Calculated properties

Task: estimate the LDA on r²SCAN+rVV10 geometries result for ferroelectric t-PbTiO3(001) (P4mm) between (001)-oriented aluminum plates with no voltage across them (16 cation planes thick, ending in TiO2 below and PbO above, fcc Al strained to fit the film, abrupt single-domain model, at the bottom electrode) (remark: the same calculation in r2SCAN+rVV10 missed its lab check; carriers spilled into the film in r2SCAN+rVV10, so barriers and fields reflect a pinned band edge, not the interface; an electrode reconstructed; sensitive to the k-mesh; includes any change in the interface's bonding).
Answer: electron barrier with polarization pointing away from the electrode minus that with it pointing toward the electrode 0.36 eV

Task: estimate the PBEsol result for a single Ta adatom on the Ir(110) surface.
Answer: energy change on exchange with a surface atom -0.465 eV

Q: What does PBEsol ΔSCF on r²SCAN+rVV10 geometries give for a surface Pt atom (bonded to 9 Pt, and to W of the adsorbate; 0.1 Å above the adsorbate-free surface's top heavy atom; one of 3 alike) beside the adsorbed product of the step WCl5 → WCl4* + Cl* on adsorbate-free Pt(111) (adsorption density 0.94 nm⁻²) (remark: its lab check passed, but had no case like this; the program warned about the relaxation's electronic state; the product may have lower forms)?
A: The Pt 4f7/2 binding energy (referenced to the Fermi level, calibrated to one measured line) is 71.26 eV and the Pt 4f7/2 CLS relative to the substrate component is 0.20 eV.

Task: estimate the harmonic transition-state theory on r²SCAN+rVV10//rev-vdW-DF2 result for the decomposition of surface-bound MoF6 to surface-bound MoF5 and F on Mo(321) with 10.8 coadsorbed O atoms per nm² (lateral cell area: 1.11 nm²) (remark: the same calculation in rev-vdW-DF2 missed its lab check on clean surfaces' barriers; the layer rearranges into a higher form than its reference, and a lower one may exist; may be too fast, as any rise to the separated fragments isn't counted; further bonds break past the saddle).
Answer: decadic logarithm of the reactive sticking coefficient at 300 °C in the absence of blocking by the layer 0.0

Task: estimate the rev-vdW-DF2//r²SCAN+rVV10 result for EtOH adsorbed on GaN(0001), with three Cl for every four top Ga atoms (coverage 0.95 per nm², intact) (remark: not checked against measurements; the slab has an unscreened polarization field; a bond of the surface opens).
Answer: Ead (negative values indicate attraction to the surface) -0.51 eV

Task: estimate the r²SCAN+rVV10 on rev-vdW-DF2 geometries result for an ordered monolayer of the amine C8H19N (R-NH2 → RNH2*, R = octyl) on bare (1-102)-oriented α-Al2O3 substrate (remark: this kind of calculation missed its lab check).
Answer: coverage Γ with the lowest energy per adsorbed molecule (2.74 or 4.11) 4.11 molecules/nm²

Task: estimate the B3LYP-D4/C-PCM result for the transition state in the aqueous cleavage of the In-N bond of InF2(H2O)-NHIn(OH)2(H2O) (a cluster model of InN) by OH⁻ (3 further explicit waters, etchant at 1 mol/L, hydrolysis; at this point: In-N breaks).
Answer: r(In–N_leaving) 3.130 Å and absolute value of the imaginary frequency 120 cm⁻¹

Task: estimate the r2SCAN result for Br at the O position (Br_O) in cubic lanthanum sesquioxide (remark: this charge state isn't settled).
Answer: Br–La nearest-neighbour bond length for charge 0 2.78 Å and Br dopant offset from the lattice site at q = 0 0.62 Å

Q: What does HSE06-D3(BJ) on r²SCAN+rVV10 geometries give for a bilayer of GaSe-type GaInTe2 (Te-Ga-In-Te from the bottom) in AbbA CaaC stacking (sites lettered from the bottom, anions in capitals) (remark: not checked against measurements)?
A: The Δφ (electrostatic potential in vacuum, above minus below) is -197.9 mV.

Task: estimate the r²SCAN+rVV10 result for the band of the antisymmetric Hf-N stretch of N bonded to two C and Hf (mixed with the rock of CH3 bonded to N; symmetric N-C stretch of CH3 bonded to N; one mode per cell) at the reacting site after the step La-O-H* + Hf(NMe2)4 → La-O-Hf(NMe2)3* + HNMe2 (earlier: LaCp3 binds at O-H and loses Cp as CpH, then H2O replaces the grafted group's Cp with OH, releasing CpH (twice)) on low-cristobalite SiO2(101) (single-silanol coverage: 4.9 nm⁻²) (A_cell = 1.6 nm²) (remark: other bonds also changed, which the equation doesn't show; the product may have lower forms).
Answer: d_avg of the bonds involved in the stretching mode 2.034 Å, bond-parallel Cartesian force constant k∥ between the two bonded atoms 18.7 eV/Å² and portion of the band attributable to the stated motion 47 %

Q: What does r²SCAN with half a core hole give for an O atom (neighbours Ga at 1.87 Å (which has 4 O), Zn at 1.91 Å (3 O), In at 2.18 Å (5 O), In at 2.48 Å (6 O); 2.47 Å from the defect) at an O vacancy (charge +2; the missing O was bonded to 2 In, 1 Ga and 1 Zn; nearest metals In at 2.3 Å, In at 2.3 Å, Ga at 2.3 Å, Zn at 2.4 Å and Ga at 3.6 Å) in amorphous In-Ga-Zn oxide (In:Ga:Zn = 3:2:1) (1 eV broadening, energy scale calibrated to ZnO's measured peak) (remark: such values missed their lab check; a learned potential made the glass; includes a lasting rearrangement of the glass)?
A: The onset energy of the oxygen K-edge NEXAFS spectrum at the 0.25 Mb level is 532.50 eV, the normalized first moment of the O K-edge XAS spectrum over 528–548 eV is 538.63 eV, the location of the 1st of 2 maxima in the O K-edge absorption cross-section is 535.0 eV and the absorption peak position E_peak at the O K edge (peak 2 of 2) is 538.3 eV.

Q: What does r2SCAN give for an O atom (bonded to 2 In and 1 Ga at 1.93 to 2.16 Å) in amorphous In-Ga oxide (In:Ga = 2:1) (defect-free, quenched sample 5) (remark: such values missed their lab check; a learned potential made the glass)?
A: The ¹⁷O QCC (C_Q) is 4.38 MHz and the quadrupole asymmetry parameter η is 0.35.

Task: estimate the RPBE on r²SCAN geometries result for interstitial Mg (Mg_i) in Ta2N (tantalum heminitride) (P-31m) (remark: not checked against measurements).
Answer: solution energy of Mg relative to bulk Mg 7.98 eV

Task: estimate the HSE06 on r²SCAN geometries result for an H atom (neighbours Zn at 1.68 Å (which has 3 O), Zn at 1.70 Å (3 O); nearest O at 2.69 and 2.73 Å) at an O vacancy holding one H (charge 0; as H on metal; the missing O was bonded to 1 In, 1 Ga and 2 Zn; nearest metals Zn at 1.8 Å, Ga at 1.9 Å, Zn at 2.1 Å, In at 2.6 Å and Zn at 3.3 Å) in amorphous phase of In-Ga-Zn-O with 4:2:3 cation stoichiometry (remark: not checked against measurements; a learned potential made the glass; it may ionize in a larger cell; this form is never the stable one in HSE06).
Answer: ¹H isotropic hyperfine parameter a 91 MHz, principal ¹H hyperfine coupling constant of least magnitude 88.0 MHz, middle eigenvalue of the ¹H hyperfine matrix (ordered by magnitude) 89.0 MHz and largest-magnitude principal value of the ¹H hyperfine tensor 96.0 MHz

Task: estimate the ωB97M-V//ωB97X-D3(BJ) result for the reactant complex of the gas-phase oxidative addition Ir(Me-amd)(CO)2 + CH3OH → IrH(Me-amd)(CH3O)(CO)2 (singlet; Me-amd: N,N'-dimethylacetamidinate) (remark: not checked against measurements).
Answer: H_rel (298 K, separated reactants as zero) -26.8 kJ mol⁻¹

Task: estimate the LC-ωPBE-D3(BJ)/SMD//B3LYP-D4 result for Si–N bond rupture upon HF attack on the silicon nitride model compound Si(OH)3-NHSi(NH2)3 in aqueous media (3 additional explicit H₂O, etchant at 1 mol L⁻¹, associative reaction path) (remark: this method missed its lab check; ωB97M-V's Si-N barriers are far below those from measured etch rates).
Answer: overall free-energy barrier ΔG‡ (25 °C, largest climb from the reactants or any earlier minimum) 52.9 kJ mol⁻¹ and log10(k_Eyring/s⁻¹) per bond at 25 °C with 1 mol/L etchant 3.5

Q: What does HSE06 give for V_O + H near the interface of a-ZrO2 on a-Al2O3 (a-ZrO2 side of interface 1, d = 0.6 Å) (remark: one site in one model)?
A: The net spin magnetic moment in charge state +1 is 0.00 Bohr magnetons, the closest-neighbor bond length of the H atom, to Zr, charge state +1 is 1.983 Å and the Q(H) from IAO analysis, charge state +1 is -0.27 e.

Q: What does r²SCAN+rVV10 give for a freestanding anatase (I41/amd) TiO2 (101) slab with 6 cation layers (p(2×1), clean surfaces, 2 substitutional Sc at Ti sites with 1 O vacancy per 39 Å² cell, dopants in the surface cation layer) (remark: not checked against measurements; the k-mesh can miss a band edge)?
A: The vacuum level on the side nearer the dopants minus the valence band edge energy is 6.99 eV, the VBM depth below the far-side vacuum level is 7.64 eV, the electron affinity of the surface near the dopants is 4.40 eV, the electron affinity (EA) at the face farther from the dopants is 5.05 eV and the calculated band-gap energy (counting any surface states) is 2.6 eV.

Task: estimate the HSE06 on r²SCAN geometries result for GaP (F-43m) with Sc on 3.12% of the Ga sites (7.7×10²⁰ cm⁻³) (periodic array of neutral dopants, at the undoped r2SCAN lattice, no spin-orbit coupling) (remark: not checked against measurements).
Answer: doped-to-undoped conduction band velocity ratio at the filling level for one electron per dopant, corrected for supercell band folding 0.90, fraction of spectral weight remaining in the unfolded conduction band at the one-electron-per-dopant filling level 67 %, fraction of conduction-band weight on scandium at the level one electron per dopant would fill to 26 % and projected weight of the undoped conduction band on the atom to be replaced, at the level one electron per dopant would reach 1.9 %

Task: estimate the rev-vdW-DF2 result for SiH2I adsorbed on Co/Si-terminated CoSi(100) precovered with 1.9 (EtCp) per nm² (1.56 nm² cell) (remark: this method missed its lab check on clean surfaces).
Answer: formation energy referenced to gas-phase SiH4, HI and H2 -2.80 eV

Q: What does PBEsol ΔSCF on r²SCAN+rVV10 geometries give for a Si atom (bonded to 2 H and 2 I) of intact adsorbed SiH2I2 on bare Si0.5Ge0.5(100) in the p(2×2) buckled-dimer reconstruction (adsorption density 0.82 nm⁻²) (remark: not checked against measurements; one random arrangement of the alloy; at best metastable, as a reacted form is lower; less sure, as electrons probably drifted into a level that the hole pulls down)?
A: The Si 2p3/2 BE shift relative to gas-phase SiH2I2 (Si bonded to 2 H and 2 I) is -1.33 eV.

Task: estimate the PBEsol on rescaled r²SCAN geometries result for interstitial He (He_i) in TiAlN2 (I41/amd) (p(He) = 1 bar, compound formation neglected) (remark: not checked against measurements).
Answer: log10 of the helium solubility (atoms per host atom) at 100 °C -75.8, log10 of the helium solubility (atoms per host atom) at 400 °C -45.0 and log10 of the helium solubility (atoms per host atom) at 800 °C -30.7

Task: estimate the r²SCAN+rVV10 result for a gain peak (mostly the C-H stretch of CH bonded to two C and Ru; the higher in wavenumber of 2 such) in the infrared difference spectrum (after less before, reacting groups only, field normal to the surface, 20 cm-1 line width) of the step O-H* + Ru(EtCp)(dmpd) → O-Ru(EtCp)* + Hdmpd (dmpd = 2,4-dimethylpentadienyl) on hydroxylated monoclinic HfO2(-111), with 2.3 terminal OH and 2.3 bridging OH per nm² (1.3 nm² cell) (remark: not checked against measurements; the product may have lower forms).
Answer: integrated absorption intensity A gained per cell, as for one IR line of equal height 1.3 km/mol

Q: What does ωB97M-V//ωB97X-D3(BJ) give for the gas-phase ion-pair formation e⁻ + MnCp(CO)(CNMe) → MnCp(CNMe)⁻ + CO⁺ + e⁻ (CNMe: methyl isocyanide) (remark: not checked against measurements; a ground state's spin is unsure; spin-contaminated)?
A: The thermochemical onset at 0 K is 14.57 eV.

Task: estimate the ωB97M-V//ωB97X-D3(BJ) result for gaseous Co(NH2)(cod) (name: amido(1,5-cyclooctadiene)cobalt).
Answer: Co 3d contribution to the orbital from which the electron is removed in vertical ionisation 73 %, C 2p contribution to the orbital from which the electron is removed in vertical ionisation 12 %, N 2p contribution to the orbital from which the electron is removed in vertical ionisation 11 % and r.m.s. radius of the orbital that loses an electron on vertical ionisation 1.4 Å

Task: estimate the ωB97M-V/C-PCM//B3LYP-D4 result for the aqueous-phase oxidation of Si(OH)-Si at its Si-Si bond (corner site, H-passivated Si10 cluster, (111) model) by ClO⁻ (microsolvated by 3 additional waters, 1 mol/L etchant, concerted oxidation) (remark: this method missed its lab check; only the oxidant's O transfer was searched, and its Cl transfer may be much faster).
Answer: overall free-energy barrier ΔG‡ (25 °C, largest climb from the reactants or any earlier minimum) 35.9 kJ mol⁻¹ and log10(k_Eyring/s⁻¹) per bond at 25 °C with 1 mol/L etchant 6.5

Task: estimate the PBEsol ΔSCF on r²SCAN+rVV10 geometries result for a Cl atom (in Cl3Si; bonded to Si, and to Zn of the surface) of the adsorbed product of the step SiCl3* → SiCl2* + Cl* (earlier: Si2Cl6 dissociates at its bond to SiCl3; SiCl3 = trichlorosilyl) on bare wurtzite ZnO(10-10) (coverage 0.75 per nm²) (remark: not checked against measurements; the product may have lower forms).
Answer: chemical shift ΔEb of the chlorine 2p3/2 binding energy relative to chlorine bonded to silicon in Si2Cl6 vapour -1.79 eV

Q: What does HSE06 on r²SCAN geometries give for an O atom (bonded to 3 In and 1 Zn at 1.98 to 2.45 Å) in non-crystalline In-Zn oxide of metal composition In:Zn = 1:1 (melt-quench model no. 5, without defects) (remark: such values missed their lab check; a learned potential made the glass; the sign means little, as η is near 1)?
A: The ¹⁷O QCC (C_Q) is -2.35 MHz.

Task: estimate the transition-state theory with Eckart tunneling on ωB97M-V//ωB97X-D3(BJ) result for the gas-phase protolysis Pt(CH3)2(CO)2 + N2H4 → Pt(NH2NH)(CH3)(CO)2 + CH4 (remark: this method missed its lab check on rates).
Answer: base-10 logarithm of the limiting high-pressure rate constant k∞ in cm³ molecule⁻¹ s⁻¹ at 100 °C -38.8, base-10 logarithm of the limiting high-pressure rate constant k∞ in cm³ molecule⁻¹ s⁻¹ at 200 °C -33.9, base-10 logarithm of the limiting high-pressure rate constant k∞ in cm³ molecule⁻¹ s⁻¹ at 300 °C -30.5 and base-10 logarithm of the limiting high-pressure rate constant k∞ in cm³ molecule⁻¹ s⁻¹ at 400 °C -28.0

Q: What does PBE0-D3(BJ)/SMD//B3LYP-D4 give for the aqueous cleavage of the Hf-O bond of Hf(OSiH3)2(OH)-OSiH3 (a cluster model of a silicate of Hf) by acid hydrolysis with H3O⁺ (3 further explicit waters, etchant at 1 mol/L, hydrolysis) (remark: this method missed its lab check; the change with temperature is unreliable; the metal has fewer neighbors than in many solids, so may react far more easily than its film; the metal may hold too few waters; ωB97M-V's barriers on metals are below measured ones; forms with a further bridge, which can be much lower, were left out)?
A: The log10(k_Eyring/s⁻¹) per bond at 80 °C with 1 mol/L etchant is 3.1 and the log10(k_Eyring/s⁻¹) per bond at 160 °C with 1 mol/L etchant is 4.8.

Q: What does r²SCAN+rVV10//rev-vdW-DF2 give for the reaction SiH2Cl2* → SiH2Cl* + Cl* on Ni/Si-terminated NiSi(111) precovered with 6.9 Cl per nm² (1.16 nm² cell) (remark: the same calculation in rev-vdW-DF2 missed its lab check on clean surfaces' barriers; the layer rearranges into a higher form than its reference, and a lower one may exist)?
A: The reverse reaction barrier with respect to separately adsorbed products is 1.31 eV.

Task: estimate the r²SCAN+rVV10//rev-vdW-DF2 result for the reaction 19/13 ZrAl3(s) + ZrCpCl3(g) → 11/13 Al4C3(s) + 32/13 ZrC(s) + 1/2 [AlCl3]2(g) + 5/2 H2(g) (remark: this method missed its lab check, putting depositions too far uphill).
Answer: reaction energy from total electronic energies -2.13 eV, reaction free energy ΔG(T = 200 °C, pi = 1 bar for each gas) -3.59 eV, reaction free energy ΔG(T = 300 °C, pi = 1 bar for each gas) -3.76 eV and reaction free energy ΔG(T = 400 °C, pi = 1 bar for each gas) -3.94 eV